Compound  Case  Functional  Remark  Result
β-Si3N4(0001) with respective NH2 and NH surface densities of 6.0 and 6.0 nm⁻²  reaction N-H* + [Cu(iPr-amd)]2 → N-Cu2(iPr-amd)* + HiPr-amd (first ligand exchange; iPr-amd = N,N'-diisopropylacetamidinato), 1.50 nm² cell  r2SCAN+rVV10  -  zero-point energy correction to the adsorption energy before reaction 0.00 eV; zero-point contribution to the reaction energy, with reactants and products each at infinite separation 0.00 eV
(2×1)-reconstructed Si0.5Ge0.5(100) surface with each dimer atom terminated by one hydrogen atom  etch step (*GeH)(*Si)2SiH + Cl2(g) → (*GeH)(*Si)SiHCl + *SiCl (Cl2 breaking the Si-Si back bond), at the Si that starts bonded to H at 1.49, Si at 2.35, Si at 2.36 and Ge at 2.46 Å, whose 2.36 Å bond breaks, 1.22 nm² cell  r2SCAN+rVV10  one random arrangement of the alloy  ZPE correction to the reactant adsorption energy 0.02 eV; ZPE correction to the reaction energy (separated reactants → product) 0.04 eV
bare silicon (001) wafer surface, 2×1 reconstructed  reaction GeH3C4H9(g) → GeH2C4H9* + H* (dissociative adsorption) at facing atoms of two dimer rows (bare Si and bare Si), 2.36 nm² cell  r2SCAN+rVV10  -  zero-point energy correction to the adsorption energy before reaction 0.00 eV; zero-point energy correction to the reaction energy from the separated reactants to the product 0.03 eV
α-cristobalite SiO2(101) with 4.9 single silanols per nm²  etch step (*O)3Si(SH) + HCl(g) → (*O)3SiCl + H2S(g) (HCl replacing SH), 1.63 nm² cell  r2SCAN+rVV10  -  ZPE correction to the reactant adsorption energy 0.06 eV